DFT results

formula; symmetry; system; functional; remark; result
Al2Pt; Fm-3m; Cu impurity, rich limits set by the pure elements or spontaneous vacancies, ignoring other compounds; optB86b-vdW on r2SCAN geometries; the same calculation in r2SCAN missed its lab check; "equilibrium activation energy Q for diffusion via Al vacancies in the Pt-rich limit, measured from its lowest-energy site 1.88 eV; activation energy for Al-vacancy-mediated diffusion at equilibrium under Al-rich conditions, referenced to the most stable site 5.15 eV"
the first intermediate in the aqueous oxidation of the Si-H bond of SiH2(OH)-H by peracetic acid; -; "3 further explicit waters, etchant at 1 mol/L, multistep oxidation; at this point: adduct"; B3LYP-D4/C-PCM; -; internuclear distance of the scissile Si–H bond to the leaving group 1.492 angstrom
SiO2/GaN stack with interfaces on the polar GaN faces; -; "Ga atom (bonded to 3 N at 1.97 to 2.00 Å and 1 Ga at 2.66 Å; 1.8 Å from the defect's centre; 3.6 Å into the GaN from the interface at the Ga face (0001) of GaN) at an N vacancy (charge -1; 3.9 Å into the GaN from the interface at the Ga face (0001) of GaN) in a stack"; HSE06; one small model of the interface; IAO-derived net atomic charge q(Ga) in the ground state 0.58 e
non-crystalline In-Ga oxide of metal composition In:Ga = 1:2; -; "Ga atom (bonded to 4 O; 2.86 Å from the defect) at an O vacancy holding one H (charge -1; as H on metal; the missing O was bonded to 3 Ga; nearest metals Ga at 1.9 Å, Ga at 2.2 Å, Ga at 2.5 Å, Ga at 2.5 Å and Ga at 2.9 Å)"; HSE06 on r2SCAN geometries; "such values missed their lab check; a learned potential made the glass; metals trap two of the electrons, and in HSE06 such forms are almost never as stable as charge +1; includes a lasting rearrangement of the glass; the sign means little, as η is near 1"; ⁷¹Ga quadrupolar coupling constant C_Q 19.0 MHz
zinc-blende InP; F-43m; Ta on In's site, charge +2, atom: In with 4 P at 2.54 to 2.66 Å, 4.2 Å from the defect; PBEsol ΔSCF on r2SCAN geometries; "such values missed their lab check, which had only other elements; one k-point can split like atoms by about 0.3 eV"; In 3d core-electron binding energy shift (ΔCEBE) relative to the pristine lattice 0.49 eV
Ge-O bond breaking by HF(aq) in GeO modeled as a Ge(OH)-OGeOH cluster; -; 3 further explicit waters, etchant at 1 mol/L, associative path; r2SCAN-D4/SMD//B3LYP-D4; this method missed its lab check; "ΔG of the reactant complex vs. separated reactants (25 °C) 16.3 kJ mol⁻¹; G_rel of the 1st intermediate (adduct, T = 25 °C, referenced to separated reactants) -38.3 kJ mol⁻¹; ΔG(TS2, 2 H transfers) vs. separated reactants at 25 °C -27.0 kJ mol⁻¹; relative free energy at 25 °C of the adduct formed as the second intermediate, with the sum of the isolated reactants set to zero -36.0 kJ mol⁻¹; G(TS3, H transfer) − G(isolated reactants) at 25 °C -33.6 kJ mol⁻¹; relative Gibbs energy of intermediate 3 (adduct, 25 °C, separated reactants = 0) -27.5 kJ mol⁻¹"
unsaturated bond on a Ga atom bonded to three N atoms, close to the interface of Al2SiO5 on GaN(0001); -; 0.9 Å into the GaN from interface 1, the Ga face, (0001), of GaN against Al2SiO5, total charge 0, reaction: Ga-H → bare Ga + H on a nearby anion; HISS + transition-state theory with a kT/h prefactor; "one path at one site in one model; not checked against measurements"; "log10 of the forward rate constant (s⁻¹) from the ZPE-corrected barrier at 125 °C -15.8; log10 of the forward rate constant (s⁻¹) from the ZPE-corrected barrier at 400 °C -3.9"
the aqueous equilibrium [Sn(H3SiO4)(H2O)3]⁺ + H3SiO4⁻ ⇌ [Sn(H3SiO4)2(H2O)2] + H2O; -; ligand, in any protonation state: silicate; ωB97M-V/SMD//B3LYP-D4 with 12 explicit outer waters; "this method missed its lab check; the method's mean absolute error on like measurements is 2.5 log units"; "log10 of the stability constant at 25 °C 5.4; standard Gibbs energy of reaction (Δ_rG°) at 25 °C -30.6 kJ mol⁻¹"
corundum (Al2O3); -; Os substitutional on Al, charge +1, spin 1, about C1 symmetry, nucleus: Al with 6 O at 1.85 to 1.97 Å, 3.3 Å from the atom with the most spin; DD-PBE0 on HSE06 geometries; not fully relaxed; "²⁷Al quadrupolar coupling constant -1.42 MHz; site spin magnetisation (Voronoi-cell integration) 0.005 electrons"
bixbyite In2O3; Ia-3; vacancy of In next to a vacancy of O, on the In site with 6 O neighbours at a mean 2.19 Å, net spin 1 μB at charge 0 and 0 μB at charge -1; r2SCAN; "one charge is never the lowest (negative U); such values missed their lab check"; "reorganisation energy λ for q = 0, starting at the q = -1 equilibrium geometry 0.52 eV; electron–phonon coupling strength (Huang–Rhys factor) in charge state 0, from the geometry of charge state -1 16; 1D effective phonon energy ħΩ, charge 0, 0/-1 CCD 23 meV; reorganisation energy λ for q = -1, starting at the q = 0 equilibrium geometry 0.88 eV; electron–phonon coupling strength (Huang–Rhys factor) in charge state -1, from the geometry of charge state 0 25; 1D effective phonon energy ħΩ, charge -1, 0/-1 CCD 30 meV"
non-crystalline Ga-Zn oxide of metal composition Ga:Zn = 1:5; -; Zn atom (bonded to 3 O at 1.89 to 1.93 Å), defect-free, quenched sample 5; r2SCAN with semicore states; "such values missed their lab check; a learned potential made the glass"; ⁶⁷Zn quadrupolar coupling constant C_Q 54.2 MHz
a free-standing (001) film of 6 cation layers cut from monoclinic (P21/c) ZrO2; -; 2×1 cell, bare, doped with 1 La for Zr and 1 F for O per 54 Å² cell, dopants in the second cation layer; PBEsol on r2SCAN+rVV10 geometries; the same calculation in r2SCAN+rVV10 missed its lab check; segregation energy relative to the film center (negative if favorable) -0.399 eV per La
β-SiC; -; Ag substitutional on Si, 3C polytype, charge 0, spin 3/2, about Td symmetry, nucleus: Si with 4 C at 1.88 to 1.89 Å, 5.34 Å from the atom with the most spin, mean of 12 alike; PBEsol on HSE06 geometries; the isotropic part lacks core polarization; "²⁹Si Fermi contact term 0.78 MHz; anisotropic HF interaction constant b for ²⁹Si (defined by A∥ = a + 2b) -0.11 MHz"
non-crystalline In-Zn oxide of metal composition In:Zn = 1:3; -; "O atom (bonded to 3 In and 1 Zn; 3.77 Å from the defect) at an O vacancy (charge +2; the missing O was bonded to 2 In and 2 Zn; nearest metals In at 2.4 Å, In at 2.5 Å, Zn at 2.5 Å, Zn at 2.9 Å and Zn at 2.9 Å)"; LAK on r2SCAN geometries; "such values missed their lab check; a learned potential made the glass"; ¹⁷O C_Q 3.13 MHz
amorphous HfF4; -; ligand transfer F* + Ga(CH3)3 → CH3* + GaF(CH3)2, which hands CH3 to a top Hf atom (originally bonded to 6 F), 1.39 nm² cell; rev-vdW-DF2//r2SCAN+rVV10; "not checked against measurements; one site of one small amorphous model"; "adsorption energy E_ads prior to reaction, with negative values for exothermic adsorption -0.69 eV; net reaction energy including product desorption, relative to the separated reactants 0.89 eV; E(adsorbed products) − E(separated reactants) -0.70 eV; energy to desorb the gaseous product 1.59 eV"
LiF(100); -; ligand transfer F* + SiCl4 → Cl* + SiFCl3, which hands Cl to a top Li atom (originally bonded to 5 F), 1.18 nm² cell; r2SCAN+rVV10; the saddle covers only a later part of the step; "ΔE_ZPE for the barrier measured from the adsorbed state 0.02 eV; difference in zero-point vibrational energy between the transition state and the separated reactants 0.03 eV"
rhombohedral Sb2Te3; R-3m; Au in an interstitial position, with the pure elements as reservoirs; r2SCAN+rVV10 with HSE06 band edges; "an unsure finite-size correction; a lower state may be missing; not checked against measurements"; "midgap formation energy 1.04 eV; ground-state defect charge for E_F − E_V = E_g/2 1 e"
H_i point defect near the interface of a-HfO2 on a-SiO2; -; 0.8 Å into the amorphous HfO2 from interface 1, bonded to 1 O at charge +1, bonded to 2 Hf at charge -1; HISS; "one site in one model; the same calculation in HSE06 missed its lab check"; (+1/-1) charge transition level above the a-HfO2 VBM 4.25 eV
monoclinic HfO2; -; In substitutional on Hf neighboring an In substitutional on Hf, charge -1, spin 1/2, about C1 symmetry, nucleus: O with 3 Hf at 2.04 to 2.15 Å, 2.74 Å from the atom with the most spin; r2SCAN on HSE06 geometries; "this charge is never the stable one; in a test radical the isotropic part was over 25% off the all-electron value"; "¹⁷O isotropic hyperfine coupling constant -12.8 MHz; ¹⁷O anisotropic HFCC A_aniso (A∥ = A_iso + 2A_aniso) -11.4 MHz"
MgO; Fm-3m; N on O's site next to Ti on Mg's site, charge 0, C4v symmetry, atom: the defect's N, with 1 Ti and 5 Mg as neighbours; r2SCAN; -; "on-site force constant along the stiffest axis (all other atoms fixed) 25.7 eV/Å²; on-site force constant along the intermediate principal axis (all other atoms fixed) 15.6 eV/Å²; self-force constant along the softest principal axis with the rest of the lattice frozen 15.6 eV/Å²"
Si(110) surface with each topmost Si atom bonded to one F atom; -; "etch step (*Si)(*SiF)SiF2 + F(g) → (*Si)SiF3 + *SiF• (F• breaking the Si-Si chain bond; once the site has reacted with 1 F2), 1.25 nm² cell"; r2SCAN+rVV10; -; newly formed Si–F bond distance in the product state 1.58 angstrom
the reaction Al(CH3)(Cp)* → Al(Cp)* + CH3* on Al-terminated NiAl(100); -; -; harmonic transition-state theory on r2SCAN+rVV10//rev-vdW-DF2; "the same calculation in rev-vdW-DF2 missed its lab check on barriers; an adsorbate's ring lies on the surface, and has nearly left its metal; the saddle is mainly another motion than the bond's breaking"; "log₁₀ of the forward rate constant k_f (s⁻¹) at 200 °C 7.6; log₁₀ of the forward rate constant k_f (s⁻¹) at 300 °C 8.4; log₁₀ of the forward rate constant k_f (s⁻¹) at 400 °C 8.9; lg(k_rev/s⁻¹) at 300 °C, site-normalised, unit coverages 4.6"
wurtzite Al0.86Sc0.14N(0001) capacitor with short-circuited Al(111) electrodes; -; 8 cation planes thick, ordered alloy with zigzag chains of the rarer cation, fcc Al strained to fit the film, abrupt single-domain model; TASK on r2SCAN+rVV10 geometries; "the same calculation in HSE06 missed its lab check; an electrode reconstructed"; "conduction-band offset from the electrode Fermi level (P away from the interface) 1.62 eV; conduction-band offset from the electrode Fermi level (P toward the interface) 1.92 eV; hole SBH at the interface on the tail side of the polarization vector 2.96 eV; p-type Schottky barrier with polarisation pointing towards the interface 2.66 eV"
As-terminated In0.5Ga0.5As(001) capped with Al2O3; -; "O atom (bonded to 3 Al at 1.84 to 1.89 Å; 2.5 Å from the defect's centre; 3.4 Å into the amorphous Al2O3 from the interface) at an O vacancy (charge 0; 1.0 Å into the amorphous Al2O3 from the interface) in a stack"; r2SCAN ΔSCF on HSE06 geometries; "atoms' shifts narrowly missed their lab check; one small model of the interface; the alloy is an ordered stand-in; includes a wider rearrangement of the stack"; XPS binding-energy shift of O 1s from the same atom's defect-free value -0.22 eV
vacant O site near the interface of the Hf0.5Zr0.5O2/SiO2 stack on the (001) face of Si; -; 2.6 Å into the amorphous SiO2 from interface 4, the lower (001) face of Si against SiO2, at a site bonded to 2 Si; HSE06; "one site in one model; includes a wider rearrangement of the stack; not converged with the cell's size; this method missed its lab check; includes rebonding"; configuration coordinate displacement ΔQ for the +2/0 transition 24.1 amu^½ Å
TiN(111)/orthorhombic Hf0.5Zr0.5O2/TiN(111) stack; -; "N atom (bonded to 4 Ti at 1.85 to 2.42 Å; 2.2 Å from the defect's centre; 0.4 Å into the electrode from the electrode's outer plane that the polarization points towards) at interstitial O (2.6 Å into the electrode from the electrode's outer plane that the polarization points towards) in a stack"; r2SCAN ΔSCF; "atoms' shifts narrowly missed their lab check; one small model of the interface; a lower structure may be missing; the stack's own moments are left out"; "N 1s XPS peak position in binding energy (E_F = 0, calibrated to one measured peak) 396.26 eV; N 1s binding energy shift with respect to the average peak position within the electrode without the defect -0.80 eV"
NbC; Fm-3m; V_Nb–B complex, B next to 3 C, including the vacancy's formation, B taken from α-rhombohedral B, removed Nb referred to the pure element; PBEsol on rescaled r2SCAN geometries; "not checked against measurements; the defect's cell may have distorted, which slightly raises its energy"; solution energy E_sol excluding zero-point energy 4.78 eV
HI* + F* → HF* + I* on Rh(111) predosed to 11.9 F per nm²; -; 1.01 nm² cell; RPBE//rev-vdW-DF2; "not checked against measurements; an adsorbed state may be short-lived"; reaction energy E_rxn, non-interacting separate adsorbates -3.27 eV
bare Ag(111); -; ordered monolayer of the carboxylic acid C3H6O2 (R-COOH → RCOO* + ½ H2, R = ethyl), 5.56 molecules per nm², 2 per cell; BEEF-vdW on rev-vdW-DF2 geometries; "this kind of calculation missed its lab check; such changes were mostly too negative"; change in work function after coating (Δφ) -0.01 eV
NbF5* → NbF4* + F* on Si-terminated NbSi2(10-12) with 13.7 Si/nm² preadsorbed; -; 1.53 nm² cell; r2SCAN+rVV10//rev-vdW-DF2; "the same calculation in rev-vdW-DF2 missed its lab check on clean surfaces' barriers; the layer has a lower arrangement that the search missed"; "transition-state energy referenced to the vapour-phase reactant -1.06 eV; transition-state energy relative to that on the clean surface, both referenced to the gas phase -0.08 eV"
amorphous Ga-Zn oxide (Ga:Zn = 1:2); -; "O atom (bonded to 1 Ga and 2 Zn; 3.22 Å from the defect) at an O vacancy holding one H (charge +1; as H on metal; the missing O was bonded to 1 Ga and 3 Zn; nearest metals Zn at 1.8 Å, Zn at 1.9 Å, Zn at 2.8 Å, Ga at 3.0 Å and Zn at 3.2 Å)"; HSE06 on r2SCAN geometries; "such values missed their lab check; a learned potential made the glass; includes a lasting rearrangement of the glass"; ¹⁷O C_Q -3.49 MHz
O vacancy near the interface of SiO2 on Si3N4 (model 2); -; 1.3 Å into the amorphous SiO2 from interface 1, at a site bonded to 2 Si, Fermi level at the VBM of amorphous Si3N4, against O2 molecules; HISS; "one site in one model; includes a wider rearrangement of the stack; not checked against measurements"; "E_f (q = -1) 10.25 eV; E_f (q = -2) 14.73 eV"